Calculations on HfVO4 (I-4m2) (no spin) with DFT (PBEsol) yield an energy relative to the ferromagnetic start of 137.9 meV per V atom.
With LDA+U, we obtain for WVO4 (P21/c) (no spin) (remark: doubtful: it includes the strain energy of another functional's geometry) an energy relative to the ferromagnetic start of 820.2 meV per V atom.